Calculated properties

crystal & system & functional & remark & absolute vacuum-level difference between the two surfaces [eV] & ionization energy shift with respect to the bare film (referenced to the bulk band edge, average of both faces) [eV] \\
\hline
substrate-free HfO$_2$ film 5 cation layers thick, cut parallel to the (111) plane of the monoclinic P21/c crystal & H$_2$O coverage of 1 per 49 Å² on each side & r2SCAN+rVV10 & not checked against measurements; sensitive to the arrangement of H & 0.00 & -0.24 \\